Relaxed structures from a DFT study of Ti on Si's site at the C core of the 30° Shockley partial in SiC (F-43m)

They can include metastable forms and reference structures, such as a clean host or a free molecule. Learned potentials proposed many of the starting structures, and made any amorphous part.

The defect in the dipole's cell (C288Si287Ti, charge -1, net moment 1 μB), relaxed in r2SCAN:
576
Lattice="16.4965 -15.1155 0.7512 15.6266 15.1155 -0.6638 0 0 12.3218" pbc="T T T"
C 9.607 7.234 -0.281
C 13.219 4.705 -0.151
Si 20.339 5.345 -0.165
C 20.32 7.221 -0.168
Si 11.404 7.853 -0.195
Si 22.091 7.857 -0.221
C 11.424 9.749 -0.17
Si 18.615 2.829 -0.083
C 18.571 4.712 -0.125
Si 14.999 5.332 -0.127
C 14.985 7.221 -0.134
Si 16.766 7.847 -0.127
C 16.771 9.734 -0.099
Si 13.22 10.369 -0.107
Si 18.549 10.361 -0.115
C 18.568 12.245 -0.059
Si 11.631 0.277 0.027
C 13.268 12.261 -0.034
Si 15.068 12.896 -0.013
Si 20.632 -2.187 0.175
C 9.982 -0.45 0.183
C 22.52 -5.329 0.312
C 24.322 -2.758 0.331
Si 9.991 -2.282 0.257
Si 8.251 -4.821 0.383
Si 24.315 -4.68 0.383
C 8.268 -3.01 0.399
C 6.46 -5.399 0.464
Si 4.708 -2.23 0.564
Si 26.15 -2.174 0.653
C 4.712 -0.334 0.697
C 31.681 -0.323 0.85
Si 3.036 0.321 0.762
Si 29.928 0.315 0.9
C 3.228 2.213 0.918
C 26.304 -0.286 0.957
Si 5.054 2.818 0.975
Si 26.524 2.892 1.139
C 5.095 4.715 1.054
C 26.546 4.763 1.173
Si 6.901 5.324 1.178
Si 8.707 7.873 1.233
C 8.774 2.124 1.278
C 24.752 2.346 1.258
C 10.519 4.694 1.314
Si 22.994 5.385 1.29
C 22.983 7.25 1.301
C 7.329 -0.525 1.369
Si 10.554 2.794 1.36
Si 21.271 2.844 1.401
C 15.901 4.707 1.422
C 21.235 4.726 1.367
Si 12.308 5.325 1.371
Si 17.675 5.336 1.415
C 12.302 7.221 1.359
C 17.656 7.219 1.409
Si 14.09 7.847 1.403
Si 19.431 7.847 1.383
C 14.105 9.739 1.433
C 19.427 9.725 1.407
C 23.088 -0.309 1.489
Si 19.6 0.319 1.547
C 14.177 2.19 1.461
C 19.515 2.204 1.462
Si 15.946 2.82 1.466
Si 15.892 10.366 1.451
C 15.931 12.257 1.516
Si 17.718 12.893 1.507
C 12.531 -0.333 1.61
C 17.847 -0.319 1.577
Si 8.985 0.229 1.566
Si 14.277 0.304 1.574
Si 24.728 0.528 1.593
C 14.4 -12.905 1.695
Si 16.184 -12.274 1.674
C 16.231 -10.383 1.732
Si 18.018 -9.756 1.741
Si 16.221 -4.721 1.736
C 16.175 -2.836 1.684
Si 12.608 -2.218 1.706
Si 17.942 -2.204 1.679
Si 12.692 -9.74 1.782
C 12.693 -7.862 1.8
C 18.032 -7.864 1.762
Si 14.466 -7.234 1.766
Si 19.82 -7.238 1.795
C 14.449 -5.352 1.752
C 19.812 -5.346 1.776
Si 10.894 -4.752 1.828
Si 21.598 -4.71 1.823
C 10.867 -2.888 1.799
C 21.557 -2.821 1.759
Si 23.334 -2.158 1.782
C 23.413 -7.879 1.912
Si 9.137 -7.254 1.905
C 9.128 -5.393 1.922
Si 7.353 -2.321 1.887
C 25.22 -5.329 1.959
Si 5.573 -4.769 2.02
Si 27.026 -4.728 2.109
C 5.581 -2.903 2.056
C 27.066 -2.834 2.188
Si 5.777 0.262 2.161
Si 28.884 -2.218 2.265
C 2.176 -0.327 2.294
Si 0.435 0.314 2.336
C 29.03 -0.323 2.419
Si 27.297 0.322 2.507
C 5.977 2.151 2.507
C 27.378 2.223 2.649
C 7.809 4.659 2.749
Si 25.662 5.382 2.737
Si 7.811 2.731 2.753
Si 23.891 2.947 2.827
C 23.877 4.797 2.819
Si 9.603 5.314 2.826
C 9.606 7.226 2.799
C 11.478 2.177 2.949
C 22.164 2.224 2.941
C 13.217 4.703 2.93
Si 20.342 5.348 2.915
C 14.986 7.22 2.946
C 20.323 7.227 2.912
Si 11.402 7.85 2.886
Si 22.095 7.865 2.858
C 11.42 9.749 2.911
Si 22.224 0.332 3.039
C 16.856 2.196 3.018
Si 13.259 2.812 2.978
Si 18.617 2.83 2.997
C 18.574 4.714 2.955
Si 14.999 5.331 2.955
Si 16.767 7.849 2.954
C 16.776 9.737 2.981
Si 13.216 10.369 2.975
Si 18.558 10.365 2.965
C 13.259 12.261 3.05
C 18.596 12.255 3.019
C 15.197 -0.324 3.12
C 20.488 -0.309 3.114
Si 11.583 0.291 3.119
Si 16.946 0.31 3.103
Si 15.057 12.895 3.071
C 17.054 -12.905 3.205
Si 18.852 -12.275 3.216
C 13.517 -2.847 3.244
C 18.856 -2.832 3.244
Si 15.273 -2.208 3.212
C 9.796 -0.354 3.215
Si 13.529 -12.268 3.255
C 13.568 -10.38 3.306
C 18.903 -10.383 3.283
Si 15.347 -9.751 3.282
Si 20.7 -9.762 3.334
C 15.356 -7.864 3.302
C 20.72 -7.863 3.35
Si 17.136 -7.235 3.299
C 17.122 -5.348 3.284
Si 13.555 -4.728 3.295
Si 18.902 -4.719 3.299
Si 9.951 -2.23 3.319
Si 20.629 -2.193 3.259
C 10.034 -7.872 3.418
Si 11.806 -7.244 3.356
Si 22.515 -7.236 3.423
C 11.793 -5.373 3.35
C 22.521 -5.326 3.392
C 24.331 -2.748 3.407
C 6.456 -5.38 3.544
Si 8.223 -4.745 3.468
Si 24.318 -4.677 3.461
C 8.187 -2.839 3.48
Si 4.762 -2.245 3.64
Si 26.18 -2.186 3.731
C 4.92 -0.352 3.746
Si 3.135 0.302 3.823
C 31.65 -0.325 3.939
C 26.42 -0.319 4.049
Si 29.905 0.316 3.993
Si 24.774 0.526 3.957
C 3.253 2.199 3.991
Si 5.07 2.81 4.047
C 5.1 4.711 4.125
Si 26.538 2.9 4.225
C 24.781 2.34 4.345
C 26.552 4.767 4.256
Si 6.905 5.316 4.251
Si 8.707 7.872 4.312
C 8.746 2.123 4.391
C 10.515 4.69 4.398
C 21.234 4.729 4.447
Si 22.993 5.39 4.377
C 12.301 7.22 4.439
C 22.984 7.255 4.382
C 14.183 2.192 4.539
C 19.513 2.205 4.543
Si 10.549 2.789 4.453
Si 15.952 2.823 4.545
Si 21.268 2.847 4.484
C 15.904 4.709 4.502
Si 12.308 5.325 4.454
Si 17.677 5.337 4.495
C 17.658 7.221 4.489
Si 14.091 7.847 4.483
Si 19.432 7.848 4.464
C 14.106 9.738 4.512
C 19.429 9.727 4.49
Si 15.893 10.367 4.53
C 23.197 -0.272 4.594
Si 14.287 0.305 4.634
Si 19.591 0.32 4.636
C 15.935 12.257 4.59
Si 17.723 12.895 4.58
C 12.54 -0.333 4.654
C 17.842 -0.318 4.661
C 14.392 -12.904 4.778
Si 16.178 -12.272 4.756
C 16.228 -10.382 4.813
Si 18.015 -9.751 4.822
C 18.031 -7.86 4.843
Si 14.468 -7.234 4.849
C 14.451 -5.352 4.836
Si 16.222 -4.721 4.818
C 10.864 -2.867 4.841
C 16.177 -2.837 4.766
C 21.573 -2.806 4.838
Si 12.615 -2.217 4.77
Si 17.942 -2.203 4.761
Si 8.932 0.254 4.803
Si 12.696 -9.739 4.865
C 12.696 -7.863 4.885
Si 19.82 -7.233 4.876
C 19.815 -5.34 4.856
Si 10.895 -4.744 4.889
Si 21.603 -4.701 4.903
Si 23.363 -2.139 4.869
C 23.414 -7.884 4.986
Si 9.139 -7.253 4.967
C 9.13 -5.39 4.969
C 25.218 -5.329 5.039
Si 5.576 -4.769 5.111
Si 7.342 -2.3 5.118
Si 27.024 -4.729 5.195
C 5.578 -2.903 5.164
C 27.061 -2.835 5.282
C 2.196 -0.324 5.338
Si 28.877 -2.212 5.354
Si 0.447 0.314 5.393
Si 5.717 0.29 5.381
C 29.004 -0.317 5.524
Si 27.25 0.335 5.608
C 5.952 2.18 5.6
C 7.341 -0.489 5.675
C 27.377 2.228 5.736
C 7.803 4.678 5.829
Si 25.657 5.387 5.817
Si 7.799 2.76 5.851
Si 23.896 2.906 5.896
C 23.881 4.777 5.894
Si 9.602 5.322 5.909
C 9.607 7.232 5.879
Si 22.094 7.862 5.939
C 11.501 2.185 6.027
C 22.161 2.226 6.016
C 13.224 4.71 6.011
C 18.574 4.714 6.036
Si 15.003 5.336 6.035
Si 20.341 5.348 5.996
C 14.988 7.223 6.027
C 20.324 7.226 5.993
Si 16.768 7.85 6.034
Si 11.404 7.852 5.967
C 11.424 9.748 5.99
Si 18.552 10.363 6.046
Si 22.258 0.344 6.102
C 16.856 2.197 6.1
Si 13.272 2.822 6.059
Si 18.618 2.831 6.078
C 16.774 9.736 6.061
Si 13.22 10.369 6.055
C 18.573 12.248 6.1
C 13.269 12.261 6.127
Si 15.069 12.897 6.15
C 9.979 -0.363 6.241
C 15.187 -0.321 6.198
C 20.504 -0.303 6.179
Si 11.673 0.297 6.185
Si 16.941 0.311 6.184
C 17.058 -12.905 6.278
Si 13.528 -12.269 6.341
Si 18.856 -12.276 6.289
C 13.51 -2.841 6.322
C 18.859 -2.83 6.323
Si 15.27 -2.206 6.291
Si 20.633 -2.186 6.335
C 13.569 -10.381 6.389
C 18.904 -10.383 6.356
Si 15.347 -9.751 6.364
Si 20.702 -9.764 6.409
C 15.358 -7.864 6.384
C 20.72 -7.864 6.427
Si 11.802 -7.236 6.434
Si 17.137 -7.235 6.381
C 11.784 -5.361 6.425
C 17.124 -5.347 6.366
Si 13.551 -4.724 6.374
Si 18.904 -4.717 6.38
Si 9.997 -2.251 6.392
C 10.026 -7.856 6.499
Si 22.514 -7.235 6.498
C 22.518 -5.327 6.47
Si 8.258 -4.812 6.54
Si 24.314 -4.679 6.542
C 8.278 -2.992 6.54
C 24.322 -2.758 6.491
C 6.466 -5.391 6.624
Si 4.713 -2.23 6.724
Si 26.15 -2.174 6.814
C 4.741 -0.334 6.841
Si 3.053 0.319 6.917
C 31.682 -0.323 7.014
C 26.303 -0.286 7.118
Si 29.929 0.315 7.063
C 3.232 2.213 7.074
Si 5.054 2.825 7.131
C 5.095 4.722 7.208
Si 26.524 2.893 7.301
C 26.546 4.764 7.335
Si 6.9 5.339 7.327
C 7.379 -0.493 7.421
C 8.783 2.158 7.446
C 24.752 2.347 7.42
Si 8.707 7.878 7.392
Si 10.565 2.812 7.527
C 10.525 4.707 7.475
C 21.237 4.729 7.527
Si 12.314 5.333 7.535
Si 22.996 5.389 7.451
C 12.306 7.227 7.521
C 22.985 7.256 7.462
Si 19.435 7.853 7.544
C 14.186 2.197 7.623
C 19.517 2.206 7.624
Si 15.952 2.826 7.628
Si 21.272 2.847 7.562
C 15.906 4.712 7.583
Si 17.679 5.34 7.576
C 17.66 7.224 7.57
Si 14.094 7.851 7.565
C 14.108 9.742 7.594
C 19.435 9.733 7.567
Si 15.895 10.369 7.613
C 17.848 -0.317 7.739
C 23.088 -0.308 7.65
Si 9.022 0.273 7.703
Si 14.293 0.309 7.728
Si 19.601 0.321 7.708
C 15.936 12.259 7.676
Si 17.725 12.895 7.668
Si 16.185 -12.274 7.836
C 16.176 -2.835 7.845
Si 17.943 -2.202 7.84
C 12.555 -0.325 7.753
Si 24.728 0.528 7.754
C 14.401 -12.905 7.857
C 16.231 -10.383 7.894
Si 18.018 -9.755 7.903
Si 12.692 -9.739 7.944
C 18.032 -7.864 7.924
Si 14.467 -7.233 7.928
C 14.45 -5.35 7.914
C 19.812 -5.345 7.937
Si 16.222 -4.72 7.897
C 10.87 -2.869 7.936
C 21.557 -2.82 7.92
Si 12.617 -2.21 7.86
Si 23.334 -2.157 7.943
C 12.694 -7.861 7.962
Si 19.82 -7.237 7.956
Si 10.896 -4.739 7.979
Si 21.598 -4.709 7.983
Si 7.37 -2.287 8.022
C 23.411 -7.869 8.062
Si 9.137 -7.244 8.066
C 9.128 -5.376 8.083
C 25.22 -5.325 8.119
Si 5.582 -4.758 8.18
C 5.598 -2.888 8.212
Si 27.027 -4.725 8.27
C 27.067 -2.832 8.349
Si 5.818 0.283 8.296
Si 28.885 -2.217 8.426
C 2.194 -0.325 8.451
Si 0.446 0.314 8.496
C 29.03 -0.323 8.581
Si 27.297 0.323 8.668
C 5.981 2.17 8.655
C 27.378 2.223 8.81
Si 7.809 2.793 8.899
C 7.8 4.706 8.886
Si 25.662 5.386 8.897
Si 23.891 2.948 8.988
C 23.877 4.799 8.98
Si 9.604 5.33 8.986
C 9.609 7.239 8.958
Si 11.405 7.857 9.047
Si 22.098 7.872 9.019
C 11.489 2.193 9.104
C 22.164 2.225 9.102
Si 13.264 2.821 9.14
C 13.223 4.711 9.091
C 18.575 4.716 9.116
Si 15.003 5.336 9.116
Si 20.343 5.351 9.076
C 14.99 7.225 9.107
C 20.326 7.232 9.073
Si 16.771 7.852 9.115
C 16.78 9.741 9.141
C 11.422 9.754 9.071
Si 13.218 10.372 9.136
Si 18.563 10.369 9.126
C 9.886 -0.364 9.242
Si 22.223 0.333 9.2
C 16.857 2.198 9.18
Si 18.618 2.832 9.158
C 13.261 12.264 9.21
C 18.605 12.26 9.179
Si 15.06 12.897 9.231
C 15.195 -0.321 9.282
C 20.487 -0.309 9.276
Si 11.607 0.304 9.261
Si 16.944 0.311 9.266
C 17.058 -12.905 9.365
Si 13.529 -12.268 9.417
Si 18.856 -12.276 9.375
C 18.905 -10.383 9.443
Si 15.348 -9.751 9.443
C 17.122 -5.348 9.446
C 13.515 -2.843 9.404
C 18.856 -2.832 9.406
Si 15.272 -2.206 9.373
Si 20.629 -2.193 9.421
C 13.568 -10.379 9.467
Si 20.703 -9.761 9.493
C 15.356 -7.863 9.463
C 20.721 -7.862 9.51
Si 11.805 -7.237 9.514
Si 17.137 -7.235 9.461
C 11.79 -5.364 9.505
Si 13.554 -4.724 9.455
Si 18.902 -4.719 9.461
Si 9.963 -2.207 9.467
C 10.034 -7.867 9.577
Si 22.516 -7.233 9.581
C 22.521 -5.324 9.552
Si 8.223 -4.72 9.632
Si 24.318 -4.675 9.622
C 8.189 -2.792 9.64
C 24.332 -2.747 9.568
C 6.461 -5.37 9.705
Si 4.778 -2.24 9.802
Si 26.18 -2.185 9.891
C 4.961 -0.347 9.901
Si 3.156 0.303 9.983
C 31.655 -0.323 10.097
Si 24.774 0.527 10.118
C 3.258 2.199 10.15
C 26.42 -0.318 10.21
Si 29.908 0.316 10.152
Si 5.072 2.811 10.205
C 5.103 4.713 10.284
Si 26.538 2.901 10.386
C 26.552 4.768 10.415
Si 6.906 5.328 10.407
C 8.716 2.283 10.481
C 24.781 2.341 10.505
Si 22.993 5.391 10.538
C 22.983 7.256 10.542
Si 8.708 7.877 10.473
Si 10.533 2.799 10.6
Si 21.267 2.847 10.645
C 10.525 4.709 10.556
C 21.234 4.729 10.608
Si 12.311 5.333 10.614
C 12.306 7.227 10.6
Si 19.432 7.848 10.626
Si 14.093 7.85 10.644
C 14.18 2.192 10.701
C 19.512 2.205 10.704
Si 15.948 2.822 10.708
C 15.903 4.708 10.664
Si 17.676 5.337 10.656
C 17.657 7.22 10.65
C 14.108 9.741 10.672
C 19.428 9.725 10.652
Si 15.895 10.369 10.691
Si 17.727 12.896 10.74
C 12.532 -0.332 10.817
C 17.839 -0.318 10.824
C 23.197 -0.272 10.755
Si 14.278 0.305 10.8
Si 19.588 0.32 10.798
C 15.937 12.259 10.75
C 14.394 -12.904 10.938
Si 16.18 -12.272 10.916
C 16.174 -2.836 10.928
Si 12.607 -2.214 10.932
Si 17.94 -2.203 10.923
Ti 8.867 0.282 10.905
C 16.229 -10.382 10.974
Si 18.017 -9.752 10.983
Si 12.695 -9.736 11.025
C 12.695 -7.859 11.044
C 18.033 -7.861 11.004
Si 14.467 -7.232 11.009
Si 19.822 -7.234 11.037
C 14.449 -5.35 10.996
C 19.816 -5.34 11.018
Si 10.892 -4.739 11.048
Si 16.22 -4.72 10.979
C 10.859 -2.867 11
C 21.574 -2.807 11
Si 23.363 -2.14 11.031
C 23.414 -7.876 11.148
Si 9.137 -7.248 11.126
C 9.127 -5.384 11.129
Si 21.604 -4.702 11.065
C 25.219 -5.326 11.2
Si 5.575 -4.768 11.273
C 5.575 -2.908 11.325
Si 7.335 -2.272 11.32
Si 27.025 -4.727 11.356
C 27.062 -2.833 11.443
Si 28.878 -2.211 11.515
C 2.2 -0.323 11.494
Si 0.45 0.314 11.55
Si 5.723 0.286 11.574
C 29.005 -0.316 11.683
Si 27.251 0.335 11.768
C 5.941 2.185 11.763
C 27.378 2.228 11.896
C 7.277 -0.528 12.032
Si 7.785 2.775 11.989
C 7.799 4.692 11.996
Si 25.657 5.386 11.977
Si 23.896 2.906 12.057
C 23.881 4.776 12.054
Si 9.603 5.323 12.067
C 11.482 2.175 12.183
C 22.161 2.225 12.177
Si 13.257 2.814 12.218
C 20.504 -0.303 12.34
Si 16.934 0.309 12.347
Si 22.257 0.344 12.263
C 16.853 2.195 12.261
C 17.06 -12.905 12.439
Si 18.859 -12.276 12.45
C 15.177 -0.322 12.365
Si 13.528 -12.268 12.5
C 13.569 -10.38 12.549
C 18.906 -10.384 12.517
Si 15.348 -9.751 12.524
C 15.357 -7.864 12.544
Si 17.137 -7.235 12.541
C 17.124 -5.348 12.526
Si 13.547 -4.723 12.536
Si 18.903 -4.718 12.54
C 13.503 -2.841 12.485
C 18.859 -2.83 12.484
Si 15.263 -2.206 12.454
Si 20.705 -9.768 12.571
C 20.722 -7.867 12.59
Si 11.8 -7.235 12.595
C 11.78 -5.36 12.587
C 10.025 -7.858 12.657
Si 22.516 -7.238 12.664
